Calculated properties

tetragonal AgCuNi6Co4 (I4/mmm, no. 139) was studied in PBEsol, where its mixing energy relative to Co2Ni3Cu and Co2Ni3Ag in the P4/mmm structure equals 1.216 meV per atom, its polycrystalline Poisson's ratio ν (Hill average) equals 0.300, its polycrystalline P-wave velocity equals 5.973 km s⁻¹, its polycrystalline transverse sound velocity equals 3.195 km s⁻¹ and its Debye characteristic temperature from elastic data equals 477.9 K.